Relaxed structures from a DFT study of Hf at the Σ7 (21-30)[0001] symmetric tilt grain boundary in hcp Ru

They can include metastable forms and reference structures, such as a clean host or a free molecule. Learned potentials proposed many of the starting structures, and made any amorphous part.

A periodic cell (HfRu107), relaxed in r2SCAN with the first 16 atoms held:
108
Lattice="4.2623 7.1544 0 -4.2623 7.1544 0 0 0 24.4834" pbc="T T T"
Ru 1.066 2.713 0.559
Ru -1.065 4.311 0.594
Ru 1.066 9.867 0.559
Ru -1.065 11.465 0.594
Ru -3.196 7.284 0.99
Ru 1.066 7.285 0.99
Ru -1.065 8.839 1.774
Ru 3.197 8.84 1.774
Ru 1.066 2.329 22.514
Ru 1.066 9.484 22.514
Ru -1.065 6.449 23.426
Ru 3.197 6.448 23.426
Ru 1.066 4.989 23.677
Ru 1.066 12.144 23.677
Ru -1.065 8.812 23.876
Ru 3.197 8.812 23.876
Ru 1.066 4.817 2.062
Ru 1.066 11.971 2.062
Ru -1.065 6.303 2.33
Ru 3.197 6.303 2.333
Ru 1.066 2.24 3.122
Ru 1.066 9.394 3.122
Ru -1.065 3.789 3.294
Ru -1.066 10.943 3.294
Ru -3.196 6.852 3.822
Ru 1.066 6.851 3.822
Ru -1.065 8.369 4.278
Ru 3.198 8.367 4.278
Ru 1.067 4.301 4.764
Ru 1.065 11.456 4.764
Ru -1.065 5.843 5.021
Ru 3.197 5.842 5.024
Ru -3.196 8.891 5.723
Ru 1.066 8.891 5.722
Ru -1.065 3.271 5.964
Ru -1.065 10.423 5.972
Ru -3.197 6.356 6.506
Ru 1.066 6.356 6.506
Ru -1.065 7.882 6.904
Ru 3.197 7.88 6.898
Ru 1.066 3.798 7.427
Ru 1.065 10.952 7.427
Ru -1.065 5.333 7.655
Ru -1.065 12.485 7.663
Ru -3.198 8.408 8.379
Ru 1.068 8.409 8.379
Ru -1.065 2.782 8.658
Ru -1.065 9.938 8.655
Ru -3.201 5.852 9.096
Ru 1.072 5.852 9.096
Ru -1.065 7.356 9.508
Ru 3.197 7.365 9.518
Ru 1.087 3.287 10.127
Ru 1.045 10.442 10.127
Ru -1.066 4.83 10.246
Ru -1.066 12.007 10.289
Ru -3.162 7.868 11.091
Ru 1.032 7.869 11.091
Ru -1.065 2.263 11.311
Ru -1.066 9.354 11.414
Ru -3.167 5.493 11.63
Ru 1.035 5.495 11.63
Ru 1.045 2.81 12.831
Ru -1.065 4.439 12.798
Ru 1.088 9.964 12.831
Ru -1.065 11.588 12.816
Hf 3.197 7.156 12.921
Ru -1.066 7.01 13.256
Ru -3.157 5.461 14.023
Ru 1.028 5.46 14.023
Ru -1.065 9.495 14.319
Ru -1.066 2.351 14.366
Ru -3.165 7.981 14.634
Ru 1.034 7.98 14.635
Ru -1.065 4.909 15.397
Ru -1.065 12.08 15.377
Ru 1.077 3.368 15.562
Ru 1.055 10.523 15.562
Ru -1.065 7.447 16.117
Ru 3.197 7.444 16.153
Ru -3.196 5.946 16.539
Ru 1.066 5.946 16.54
Ru -1.065 2.854 17.026
Ru -1.065 10.021 17.029
Ru -3.194 8.476 17.296
Ru 1.064 8.476 17.296
Ru -1.065 5.431 17.997
Ru 3.197 5.426 17.996
Ru 1.065 3.892 18.244
Ru 1.067 11.046 18.244
Ru -1.066 7.965 18.775
Ru 3.197 7.965 18.769
Ru -3.194 6.442 19.177
Ru 1.064 6.442 19.177
Ru -1.065 3.367 19.706
Ru -1.066 10.519 19.7
Ru 1.065 1.835 19.924
Ru 1.067 8.99 19.924
Ru -1.065 5.913 20.652
Ru 3.197 5.912 20.653
Ru 1.067 4.385 20.925
Ru 1.065 11.54 20.925
Ru -1.065 8.473 21.356
Ru 3.197 8.469 21.356
Ru -3.196 6.958 21.803
Ru 1.066 6.958 21.804
Ru -1.065 3.901 22.404
Ru -1.065 11.056 22.405

A periodic cell (HfRu108), relaxed in r2SCAN with the first 16 atoms held:
109
Lattice="4.2623 7.1544 0 -4.2623 7.1544 0 0 0 24.4834" pbc="T T T"
Ru 1.066 2.713 0.559
Ru -1.065 4.311 0.594
Ru 1.066 9.867 0.559
Ru -1.065 11.465 0.594
Ru -3.196 7.284 0.99
Ru 1.066 7.285 0.99
Ru -1.065 8.839 1.774
Ru 3.197 8.84 1.774
Ru 1.066 2.329 22.514
Ru 1.066 9.484 22.514
Ru -1.065 6.449 23.426
Ru 3.197 6.448 23.426
Ru 1.066 4.989 23.677
Ru 1.066 12.144 23.677
Ru -1.065 8.812 23.876
Ru 3.197 8.812 23.876
Ru 1.066 4.823 2.04
Ru 1.066 11.977 2.04
Ru -1.065 6.305 2.308
Ru 3.197 6.305 2.308
Ru 1.066 2.249 3.097
Ru 1.066 9.404 3.097
Ru -1.065 3.798 3.265
Ru -1.065 10.953 3.266
Ru -3.196 6.861 3.788
Ru 1.066 6.861 3.788
Ru -1.065 8.376 4.242
Ru 3.198 8.373 4.244
Ru 1.065 4.315 4.722
Ru 1.067 11.469 4.722
Ru -1.065 5.85 4.986
Ru 3.198 5.85 4.985
Ru -3.197 8.909 5.666
Ru 1.068 8.908 5.665
Ru -1.065 3.285 5.915
Ru -1.065 10.441 5.918
Ru -3.198 6.369 6.461
Ru 1.067 6.368 6.461
Ru -1.065 7.887 6.819
Ru 3.197 7.885 6.834
Ru 1.065 3.815 7.374
Ru 1.066 10.969 7.374
Ru -1.065 5.35 7.626
Ru -1.065 12.503 7.623
Ru -3.196 8.416 8.259
Ru 1.065 8.417 8.258
Ru -1.065 2.786 8.585
Ru -1.065 9.95 8.593
Ru -3.216 5.886 9.073
Ru 1.087 5.887 9.073
Ru -1.065 7.362 9.386
Ru 3.197 7.383 9.443
Ru 1.066 3.31 10.024
Ru 1.066 10.463 10.024
Ru -1.065 4.813 10.196
Ru -1.065 12.006 10.219
Ru -3.082 7.963 10.838
Ru 0.953 7.961 10.837
Ru -1.065 2.281 11.245
Ru -1.065 9.545 11.279
Ru -3.134 5.376 11.596
Ru 1.003 5.376 11.596
Ru 0.055 0.149 12.828
Ru 1.056 2.817 12.826
Ru -1.065 4.403 12.826
Hf -1.065 7.169 12.839
Ru 2.077 7.304 12.83
Ru 1.076 9.971 12.828
Ru -1.065 11.727 12.827
Ru -3.13 5.39 14.058
Ru 1 5.39 14.058
Ru -1.065 2.303 14.411
Ru -1.065 9.57 14.381
Ru -3.085 7.992 14.815
Ru 0.954 7.994 14.815
Ru -1.065 12.045 15.44
Ru -1.065 4.851 15.463
Ru 1.066 3.344 15.639
Ru 1.066 10.499 15.638
Ru 3.197 7.424 16.213
Ru -1.065 7.407 16.265
Ru -3.216 5.929 16.579
Ru 1.085 5.929 16.579
Ru -1.065 2.831 17.075
Ru -1.065 9.997 17.067
Ru -3.195 8.462 17.39
Ru 1.066 8.461 17.39
Ru -1.065 5.413 18.036
Ru 3.197 5.413 18.04
Ru 1.065 3.876 18.284
Ru 1.067 11.03 18.284
Ru -1.065 7.946 18.83
Ru 3.197 7.942 18.815
Ru -3.197 6.429 19.213
Ru 1.066 6.43 19.214
Ru -1.065 3.354 19.745
Ru -1.065 10.511 19.741
Ru 1.064 1.823 19.966
Ru 1.067 8.977 19.966
Ru -1.065 5.901 20.683
Ru 3.197 5.902 20.682
Ru 1.065 4.382 20.955
Ru 1.067 11.537 20.955
Ru -1.065 8.46 21.386
Ru 3.197 8.457 21.383
Ru -3.195 6.953 21.827
Ru 1.066 6.953 21.828
Ru -1.065 3.894 22.421
Ru -1.065 11.048 22.419

A periodic cell (HfRu107), relaxed in r2SCAN with the first 16 atoms held:
108
Lattice="4.2623 7.1544 0 -4.2623 7.1544 0 0 0 24.4834" pbc="T T T"
Ru 1.066 2.713 0.559
Ru -1.065 4.311 0.594
Ru 1.066 9.867 0.559
Ru -1.065 11.465 0.594
Ru -3.196 7.284 0.99
Ru 1.066 7.285 0.99
Ru -1.065 8.839 1.774
Ru 3.197 8.84 1.774
Ru 1.066 2.329 22.514
Ru 1.066 9.484 22.514
Ru -1.065 6.449 23.426
Ru 3.197 6.448 23.426
Ru 1.066 4.989 23.677
Ru 1.066 12.144 23.677
Ru -1.065 8.812 23.876
Ru 3.197 8.812 23.876
Ru 1.065 4.783 2.072
Ru 1.068 11.938 2.071
Ru -1.065 6.271 2.338
Ru 3.197 6.271 2.338
Ru 1.066 2.162 3.123
Ru 1.066 9.316 3.123
Ru -1.065 3.724 3.295
Ru -1.065 10.883 3.288
Ru -3.198 6.77 3.832
Ru 1.068 6.77 3.832
Ru -1.065 8.27 4.279
Ru 3.198 8.272 4.277
Ru 1.068 4.188 4.772
Ru 1.064 11.341 4.773
Ru -1.065 5.733 5.016
Ru 3.197 5.738 5.015
Ru -3.198 8.755 5.737
Ru 1.067 8.755 5.737
Ru -1.065 3.144 5.995
Ru -1.065 10.284 6
Ru -3.194 6.216 6.485
Ru 1.064 6.215 6.485
Ru -1.065 7.702 6.861
Ru 3.197 7.697 6.89
Ru 1.057 3.624 7.463
Ru 1.075 10.779 7.462
Ru -1.065 5.185 7.649
Ru -1.065 12.327 7.626
Ru -3.233 8.187 8.363
Ru 1.103 8.186 8.362
Ru -1.065 2.544 8.678
Ru -1.065 9.702 8.651
Ru -3.245 5.662 9.03
Ru 1.115 5.662 9.03
Ru 3.197 7.187 9.728
Hf -1.065 7.264 10.021
Ru 1.094 2.92 10.199
Ru -1.063 4.548 10.204
Ru 1.039 10.074 10.199
Ru -1.064 11.737 10.238
Ru -3.195 5.47 11.444
Ru 1.066 5.471 11.444
Ru -1.064 2.205 11.569
Ru -1.065 9.401 11.687
Ru -3.239 7.865 11.814
Ru 1.11 7.865 11.813
Ru -1.064 4.69 12.758
Ru -1.064 11.828 12.783
Ru 1.049 3.151 12.892
Ru 1.085 10.305 12.892
Ru -1.065 7.22 13.443
Ru 3.197 7.201 13.459
Ru -3.191 5.673 13.955
Ru 1.061 5.672 13.955
Ru -1.065 2.594 14.345
Ru -1.064 9.748 14.347
Ru -3.196 8.225 14.609
Ru 1.067 8.225 14.609
Ru -1.064 5.116 15.358
Ru -1.065 12.275 15.362
Ru 1.066 3.585 15.589
Ru 1.067 10.74 15.589
Ru -1.065 7.661 16.099
Ru 3.198 7.662 16.096
Ru -3.194 6.122 16.512
Ru 1.066 6.122 16.512
Ru -1.064 3.021 17.043
Ru -1.064 10.177 17.051
Ru -3.195 8.639 17.306
Ru 1.066 8.639 17.306
Ru -1.065 5.57 17.98
Ru 3.197 5.57 17.982
Ru 1.065 4.036 18.243
Ru 1.067 11.191 18.243
Ru -1.065 8.088 18.77
Ru 3.197 8.089 18.771
Ru -3.196 6.552 19.182
Ru 1.066 6.552 19.182
Ru -1.065 3.476 19.695
Ru -1.065 10.631 19.695
Ru 1.066 1.945 19.919
Ru 1.066 9.1 19.919
Ru -1.065 5.982 20.659
Ru 3.197 5.982 20.66
Ru 1.067 4.452 20.94
Ru 1.066 11.606 20.94
Ru -1.065 8.541 21.342
Ru 3.197 8.541 21.341
Ru -3.196 7.007 21.806
Ru 1.066 7.007 21.806
Ru -1.065 3.923 22.407
Ru -1.065 11.077 22.408

A periodic cell (HfRu107), relaxed in r2SCAN with the first 16 atoms held:
108
Lattice="4.2623 7.1544 0 -4.2623 7.1544 0 0 0 24.4834" pbc="T T T"
Ru 1.066 2.713 0.559
Ru -1.065 4.311 0.594
Ru 1.066 9.867 0.559
Ru -1.065 11.465 0.594
Ru -3.196 7.284 0.99
Ru 1.066 7.285 0.99
Ru -1.065 8.839 1.774
Ru 3.197 8.84 1.774
Ru 1.066 2.329 22.514
Ru 1.066 9.484 22.514
Ru -1.065 6.449 23.426
Ru 3.197 6.448 23.426
Ru 1.066 4.989 23.677
Ru 1.066 12.144 23.677
Ru -1.065 8.812 23.876
Ru 3.197 8.812 23.876
Ru 1.066 4.807 2.07
Ru 1.066 11.962 2.069
Ru -1.065 6.295 2.339
Ru 3.196 6.295 2.339
Ru 1.066 2.22 3.129
Ru 1.066 9.375 3.125
Ru -1.065 3.77 3.299
Ru -1.065 10.924 3.299
Ru -3.196 6.831 3.828
Ru 1.066 6.831 3.834
Ru -1.064 8.345 4.284
Ru 3.196 8.345 4.284
Ru 1.066 4.274 4.768
Ru 1.066 11.426 4.769
Ru -1.065 5.814 5.029
Ru 3.198 5.814 5.029
Ru -3.196 8.854 5.736
Ru 1.066 8.856 5.737
Ru -1.065 3.237 5.981
Ru -1.065 10.391 5.981
Ru -3.197 6.318 6.513
Ru 1.066 6.319 6.514
Ru -1.067 7.83 6.917
Ru 3.198 7.83 6.916
Ru 1.066 3.762 7.44
Ru 1.066 10.915 7.443
Ru -1.069 5.293 7.668
Ru -1.061 12.447 7.668
Ru -3.196 8.357 8.384
Ru 1.066 8.36 8.382
Ru -1.058 2.717 8.667
Ru -1.072 9.871 8.667
Ru -3.196 5.819 9.113
Ru 1.066 5.783 9.101
Ru -1.03 7.326 9.586
Ru 3.161 7.326 9.586
Ru 1.066 3.243 10.124
Ru 1.066 10.344 10.104
Ru -1.057 4.759 10.251
Ru -1.073 11.914 10.251
Ru 1.067 7.929 11.245
Ru -1.107 2.257 11.442
Hf -3.195 7.844 11.387
Ru -1.023 9.412 11.442
Ru 1.066 5.511 11.616
Ru 1.066 12.483 11.593
Ru -1.057 4.506 12.826
Ru -1.072 11.661 12.826
Ru 1.066 2.994 12.898
Ru 1.066 10.053 12.864
Ru -0.98 7.078 13.205
Ru 3.11 7.079 13.2
Ru 1.067 5.504 14.025
Ru -3.196 5.571 13.987
Ru -1.059 2.397 14.322
Ru -1.071 9.551 14.322
Ru -3.197 8.062 14.562
Ru 1.066 8.069 14.602
Ru -1.075 4.968 15.381
Ru -1.055 12.122 15.381
Ru 1.066 3.421 15.573
Ru 1.066 10.588 15.55
Ru -1.068 7.505 16.078
Ru 3.201 7.505 16.078
Ru -3.195 5.987 16.537
Ru 1.066 5.987 16.532
Ru -1.067 2.902 17.024
Ru -1.063 10.056 17.024
Ru -3.196 8.516 17.286
Ru 1.066 8.514 17.278
Ru -1.064 5.463 17.99
Ru 3.196 5.464 17.99
Ru 1.066 3.931 18.24
Ru 1.066 11.085 18.236
Ru -1.065 7.995 18.759
Ru 3.196 7.994 18.759
Ru -3.196 6.468 19.171
Ru 1.066 6.472 19.172
Ru -1.066 3.391 19.692
Ru -1.065 10.546 19.692
Ru 1.066 1.859 19.91
Ru 1.066 9.016 19.913
Ru -1.065 5.93 20.648
Ru 3.197 5.93 20.648
Ru 1.066 4.4 20.924
Ru 1.066 11.556 20.924
Ru -1.065 8.491 21.346
Ru 3.198 8.49 21.346
Ru -3.196 6.971 21.799
Ru 1.066 6.971 21.8
Ru -1.065 3.907 22.403
Ru -1.065 11.061 22.403

A periodic cell (HfRu107), relaxed in r2SCAN with the first 16 atoms held:
108
Lattice="4.2623 7.1544 0 -4.2623 7.1544 0 0 0 24.4834" pbc="T T T"
Ru 1.066 2.713 0.559
Ru -1.065 4.311 0.594
Ru 1.066 9.867 0.559
Ru -1.065 11.465 0.594
Ru -3.196 7.284 0.99
Ru 1.066 7.285 0.99
Ru -1.065 8.839 1.774
Ru 3.197 8.84 1.774
Ru 1.066 2.329 22.514
Ru 1.066 9.484 22.514
Ru -1.065 6.449 23.426
Ru 3.197 6.448 23.426
Ru 1.066 4.989 23.677
Ru 1.066 12.144 23.677
Ru -1.065 8.812 23.876
Ru 3.197 8.812 23.876
Ru 1.066 4.823 2.065
Ru 1.066 11.977 2.065
Ru -1.066 6.309 2.334
Ru 3.198 6.309 2.334
Ru 1.066 2.257 3.125
Ru 1.066 9.41 3.126
Ru -1.065 3.801 3.297
Ru -1.065 10.955 3.297
Ru -3.196 6.869 3.825
Ru 1.067 6.869 3.824
Ru -1.065 8.39 4.288
Ru 3.198 8.391 4.288
Ru 1.066 4.323 4.767
Ru 1.066 11.478 4.767
Ru -1.064 5.864 5.029
Ru 3.198 5.863 5.029
Ru -3.196 8.917 5.736
Ru 1.066 8.919 5.734
Ru -1.065 3.298 5.98
Ru -1.064 10.452 5.98
Ru -3.196 6.384 6.512
Ru 1.066 6.389 6.512
Ru -1.063 7.911 6.917
Ru 3.196 7.911 6.917
Ru 1.066 3.842 7.432
Ru 1.066 10.994 7.433
Ru -1.063 5.369 7.671
Ru 3.196 5.368 7.671
Ru -3.196 8.449 8.383
Ru 1.066 8.446 8.397
Ru -1.066 2.823 8.66
Ru -1.064 9.978 8.661
Ru -3.196 5.9 9.099
Ru 1.067 5.902 9.118
Ru -1.069 7.417 9.569
Ru 3.201 7.417 9.57
Ru 1.067 3.344 10.115
Ru 1.067 10.5 10.133
Ru -1.08 4.882 10.269
Ru -1.05 12.036 10.269
Ru -3.195 7.967 11.143
Ru 1.067 8.001 11.127
Ru -1.059 2.303 11.382
Ru -1.07 9.457 11.382
Ru 1.066 5.504 11.631
Ru -3.196 5.592 11.654
Ru 1.067 3.004 12.773
Ru -1.071 4.519 12.816
Ru 1.067 10.065 12.803
Ru -1.059 11.673 12.816
Ru -0.842 7.097 12.886
Ru 2.974 7.098 12.884
Ru 1.066 5.489 14.028
Ru -3.196 5.384 14.053
Ru -1.113 2.365 14.289
Hf -3.197 7.926 14.293
Ru -1.016 9.519 14.289
Ru 1.066 8.028 14.519
Ru -1.064 4.865 15.41
Ru -1.065 12.019 15.41
Ru 1.066 3.349 15.57
Ru 1.066 10.47 15.594
Ru -1.036 7.432 16.072
Ru 3.168 7.431 16.073
Ru -3.196 5.921 16.544
Ru 1.067 5.893 16.537
Ru -1.059 2.824 17.014
Ru -1.071 9.978 17.014
Ru -3.195 8.455 17.293
Ru 1.066 8.452 17.288
Ru -1.066 5.407 17.997
Ru 3.199 5.407 17.997
Ru 1.067 3.871 18.234
Ru 1.066 11.028 18.235
Ru -1.067 7.935 18.755
Ru 3.199 7.935 18.755
Ru -3.196 6.421 19.174
Ru 1.066 6.425 19.173
Ru -1.065 3.348 19.694
Ru -1.065 10.502 19.694
Ru 1.066 1.81 19.911
Ru 1.066 8.966 19.912
Ru 3.197 5.899 20.65
Ru -1.065 5.899 20.65
Ru 1.066 4.375 20.926
Ru 1.066 11.528 20.927
Ru -1.065 8.464 21.352
Ru 3.198 8.464 21.352
Ru -3.196 6.949 21.8
Ru 1.066 6.949 21.797
Ru -1.064 3.893 22.404
Ru -1.065 11.048 22.404

A periodic cell (HfRu107), relaxed in r2SCAN with the first 16 atoms held:
108
Lattice="4.2623 7.1544 0 -4.2623 7.1544 0 0 0 24.4834" pbc="T T T"
Ru 1.066 2.713 0.559
Ru -1.065 4.311 0.594
Ru 1.066 9.867 0.559
Ru -1.065 11.465 0.594
Ru -3.196 7.284 0.99
Ru 1.066 7.285 0.99
Ru -1.065 8.839 1.774
Ru 3.197 8.84 1.774
Ru 1.066 2.329 22.514
Ru 1.066 9.484 22.514
Ru -1.065 6.449 23.426
Ru 3.197 6.448 23.426
Ru 1.066 4.989 23.677
Ru 1.066 12.144 23.677
Ru -1.065 8.812 23.876
Ru 3.197 8.812 23.876
Ru 1.067 4.813 2.064
Ru 1.065 11.968 2.063
Ru -1.065 6.3 2.332
Ru 3.197 6.3 2.333
Ru 1.065 2.235 3.122
Ru 1.067 9.389 3.122
Ru -1.065 3.783 3.293
Ru -1.065 10.937 3.296
Ru -3.195 6.845 3.821
Ru 1.066 6.845 3.821
Ru -1.065 8.358 4.272
Ru 3.198 8.36 4.273
Ru 1.066 4.294 4.763
Ru 1.066 11.448 4.763
Ru -1.065 5.833 5.02
Ru 3.197 5.836 5.021
Ru -3.195 8.879 5.723
Ru 1.066 8.88 5.723
Ru -1.065 3.258 5.973
Ru -1.065 10.411 5.971
Ru -3.196 6.345 6.505
Ru 1.064 6.345 6.505
Ru -1.065 7.868 6.9
Ru 3.197 7.87 6.9
Ru 1.066 3.783 7.425
Ru 1.065 10.938 7.425
Ru -1.065 12.471 7.649
Ru -1.065 5.31 7.658
Ru -3.19 8.4 8.386
Ru 1.059 8.399 8.387
Ru -1.066 2.76 8.647
Ru -1.066 9.937 8.633
Ru -3.204 5.835 9.091
Ru 1.075 5.835 9.091
Ru -1.065 7.319 9.492
Ru 3.197 7.35 9.497
Ru 1.026 3.271 10.132
Ru 1.107 10.426 10.132
Ru -1.065 4.824 10.262
Ru -1.065 11.985 10.269
Ru -3.307 7.802 11.126
Ru 1.176 7.802 11.125
Ru -1.065 2.215 11.413
Hf -1.065 9.215 11.452
Ru -3.18 5.472 11.634
Ru 1.049 5.472 11.635
Ru -1.065 4.458 12.822
Ru -1.066 11.638 12.797
Ru 1.018 2.864 12.874
Ru 1.115 10.018 12.875
Ru -1.065 6.997 13.302
Ru 3.196 7.036 13.289
Ru -3.206 5.466 14.029
Ru 1.075 5.466 14.029
Ru -1.065 2.347 14.361
Ru -1.065 9.527 14.368
Ru -3.194 8.022 14.616
Ru 1.062 8.022 14.616
Ru -1.065 4.918 15.394
Ru -1.065 12.077 15.395
Ru 1.067 3.384 15.575
Ru 1.065 10.539 15.575
Ru -1.065 7.466 16.097
Ru 3.197 7.471 16.099
Ru -3.195 5.954 16.543
Ru 1.065 5.954 16.543
Ru -1.065 2.866 17.036
Ru -1.065 10.021 17.039
Ru -3.194 8.478 17.294
Ru 1.064 8.478 17.294
Ru -1.065 5.436 18
Ru 3.197 5.439 17.998
Ru 1.066 3.903 18.25
Ru 1.066 11.058 18.25
Ru -1.066 7.968 18.779
Ru 3.197 7.969 18.776
Ru -3.196 6.449 19.179
Ru 1.065 6.448 19.178
Ru -1.065 3.371 19.703
Ru -1.066 10.526 19.7
Ru 1.065 1.842 19.923
Ru 1.067 8.997 19.923
Ru -1.065 5.916 20.651
Ru 3.197 5.915 20.651
Ru 1.066 4.388 20.927
Ru 1.066 11.542 20.926
Ru -1.065 8.475 21.354
Ru 3.198 8.474 21.355
Ru -3.197 6.96 21.804
Ru 1.066 6.96 21.804
Ru -1.065 3.903 22.409
Ru -1.065 11.058 22.409

A periodic cell (HfRu107), relaxed in r2SCAN with the first 16 atoms held:
108
Lattice="4.2623 7.1544 0 -4.2623 7.1544 0 0 0 24.4834" pbc="T T T"
Ru 1.066 2.713 0.559
Ru -1.065 4.311 0.594
Ru 1.066 9.867 0.559
Ru -1.065 11.465 0.594
Ru -3.196 7.284 0.99
Ru 1.066 7.285 0.99
Ru -1.065 8.839 1.774
Ru 3.197 8.84 1.774
Ru 1.066 2.329 22.514
Ru 1.066 9.484 22.514
Ru -1.065 6.449 23.426
Ru 3.197 6.448 23.426
Ru 1.066 4.989 23.677
Ru 1.066 12.144 23.677
Ru -1.065 8.812 23.876
Ru 3.197 8.812 23.876
Ru 1.066 4.814 2.065
Ru 1.066 11.967 2.066
Ru -1.066 6.299 2.333
Ru 3.198 6.299 2.333
Ru 1.066 2.233 3.127
Ru 1.066 9.388 3.127
Ru -1.065 3.783 3.297
Ru -1.066 10.938 3.297
Ru -3.196 6.844 3.825
Ru 1.066 6.845 3.817
Ru -1.063 8.359 4.283
Ru 3.196 8.359 4.282
Ru 1.066 4.29 4.77
Ru 1.066 11.445 4.769
Ru -1.063 5.833 5.028
Ru 3.196 5.833 5.028
Ru -3.196 8.874 5.729
Ru 1.066 8.873 5.735
Ru -1.066 3.253 5.979
Ru -1.064 10.407 5.979
Ru -3.197 6.343 6.506
Ru 1.066 6.343 6.512
Ru -1.066 7.863 6.92
Ru 3.198 7.863 6.919
Ru 1.066 3.784 7.429
Ru 1.066 10.939 7.44
Ru -1.068 5.316 7.655
Ru -1.062 12.471 7.656
Ru -3.197 8.393 8.397
Ru 1.066 8.389 8.399
Ru -1.066 2.763 8.667
Ru -1.065 9.918 8.667
Ru -3.196 5.837 9.085
Ru 1.066 5.817 9.077
Ru -1.057 7.349 9.56
Ru 3.188 7.349 9.559
Ru 1.066 3.258 10.139
Ru 1.066 10.403 10.148
Ru -1.078 4.815 10.257
Ru -1.053 11.969 10.257
Ru -3.196 7.933 11.163
Ru 1.066 7.888 11.217
Ru -1.063 2.205 11.421
Ru -1.068 9.36 11.421
Ru 1.066 5.492 11.553
Ru -3.196 5.557 11.606
Ru 1.066 2.914 12.828
Ru -1.158 4.488 12.782
Ru 1.066 10.032 12.829
Ru -0.972 11.642 12.782
Ru -1.197 7.136 13.139
Ru 3.327 7.137 13.139
Ru -3.196 5.52 14.009
Hf 1.066 5.653 14.002
Ru -1.05 2.412 14.318
Ru -1.08 9.566 14.318
Ru -3.197 8.073 14.588
Ru 1.066 8.139 14.588
Ru -1.111 4.91 15.395
Ru -1.02 12.064 15.395
Ru 1.066 3.352 15.579
Ru 1.065 10.546 15.562
Ru -1.057 7.474 16.057
Ru 3.19 7.474 16.057
Ru -3.196 5.98 16.539
Ru 1.066 5.972 16.578
Ru -1.068 2.876 17.031
Ru -1.063 10.03 17.03
Ru -3.196 8.497 17.278
Ru 1.066 8.49 17.276
Ru -1.071 5.447 17.993
Ru 3.203 5.447 17.993
Ru 1.066 3.91 18.233
Ru 1.066 11.071 18.238
Ru -1.065 7.974 18.762
Ru 3.196 7.974 18.762
Ru 1.066 6.448 19.176
Ru -3.197 6.459 19.175
Ru -1.066 3.377 19.693
Ru -1.065 10.531 19.693
Ru 1.066 1.842 19.919
Ru 1.066 9.002 19.917
Ru -1.067 5.918 20.653
Ru 3.198 5.917 20.653
Ru 1.066 4.392 20.928
Ru 1.066 11.544 20.924
Ru -1.065 8.478 21.349
Ru 3.197 8.479 21.349
Ru -3.197 6.965 21.799
Ru 1.066 6.962 21.796
Ru -1.065 3.903 22.407
Ru -1.064 11.057 22.407

A slab (HfRu107, net moment 3.3 μB), relaxed in r2SCAN with the first 16 atoms held:
108
Lattice="4.2623 7.1544 0 -4.2623 7.1544 0 0 0 36.46" pbc="T T F"
Ru 1.067 2.347 16.278
Ru 1.067 9.502 16.278
Ru -1.064 6.462 17.182
Ru 3.198 6.462 17.182
Ru 1.067 4.999 17.436
Ru 1.067 12.153 17.436
Ru -1.064 8.826 17.639
Ru 3.198 8.826 17.639
Ru 1.067 2.718 18.807
Ru -1.064 4.32 18.838
Ru 1.067 9.873 18.807
Ru -1.064 11.473 18.838
Ru -3.195 7.293 19.244
Ru 1.067 7.293 19.244
Ru -1.064 8.841 20.022
Ru 3.198 8.842 20.022
Ru -1.134 4.457 6.488
Ru -0.994 11.612 6.488
Hf 1.067 2.862 6.585
Ru 1.067 10.001 6.745
Ru -1.051 6.94 7.325
Ru 3.185 6.94 7.325
Ru 1.067 5.442 7.567
Ru -3.195 5.462 7.596
Ru -1.058 2.346 8.13
Ru -1.07 9.5 8.13
Ru -3.195 7.959 8.445
Ru 1.067 8 8.424
Ru -1.063 4.925 9.019
Ru -1.066 12.08 9.019
Ru 1.067 3.431 9.33
Ru 1.067 10.571 9.298
Ru -1.06 7.467 9.904
Ru 3.194 7.467 9.904
Ru 1.067 5.943 10.216
Ru -3.195 5.953 10.233
Ru -1.063 2.875 10.796
Ru -1.065 10.03 10.796
Ru -3.195 8.494 11.06
Ru 1.067 8.498 11.067
Ru -1.064 5.436 11.726
Ru 3.198 5.436 11.726
Ru 1.067 3.905 11.993
Ru 1.067 11.064 11.986
Ru -1.064 7.978 12.536
Ru 3.198 7.978 12.536
Ru -3.195 6.451 12.914
Ru 1.067 6.457 12.91
Ru -1.067 3.384 13.449
Ru -1.062 10.538 13.449
Ru 1.067 1.853 13.685
Ru 1.067 9.003 13.684
Ru -1.065 5.926 14.388
Ru 3.199 5.926 14.388
Ru 1.067 4.398 14.674
Ru 1.067 11.556 14.682
Ru -1.065 8.485 15.119
Ru 3.199 8.485 15.119
Ru -3.195 6.969 15.554
Ru 1.067 6.968 15.552
Ru -1.063 3.916 16.164
Ru -1.065 11.07 16.164
Ru 1.067 4.815 20.314
Ru 1.067 11.969 20.315
Ru -1.064 6.302 20.595
Ru 3.198 6.302 20.595
Ru 1.067 2.235 21.374
Ru 1.067 9.39 21.374
Ru -1.064 3.785 21.546
Ru -1.064 10.939 21.546
Ru -3.195 6.845 22.091
Ru 1.067 6.844 22.091
Ru -1.064 8.362 22.531
Ru 3.198 8.362 22.53
Ru 1.067 4.295 23.026
Ru 1.067 11.45 23.026
Ru -1.064 5.834 23.304
Ru 3.198 5.834 23.304
Ru -3.195 8.877 23.977
Ru 1.067 8.877 23.977
Ru -1.064 3.265 24.227
Ru -1.064 10.42 24.227
Ru -3.195 6.338 24.779
Ru 1.067 6.338 24.779
Ru -1.064 7.86 25.15
Ru 3.198 7.86 25.15
Ru 1.067 3.783 25.695
Ru 1.067 10.937 25.695
Ru -1.064 5.309 25.961
Ru -1.064 12.463 25.961
Ru -3.195 8.409 26.613
Ru 1.067 8.409 26.613
Ru -1.064 2.784 26.908
Ru -1.064 9.939 26.908
Ru -3.195 5.825 27.437
Ru 1.067 5.825 27.437
Ru -1.064 7.339 27.794
Ru 3.198 7.34 27.794
Ru 1.067 3.287 28.35
Ru 1.067 10.441 28.35
Ru -1.064 4.813 28.642
Ru -1.064 11.967 28.643
Ru -3.196 7.731 29.193
Ru 1.067 7.731 29.193
Ru -1.064 2.219 29.443
Ru -1.064 9.373 29.443
Ru -3.195 5.5 29.959
Ru 1.066 5.501 29.958
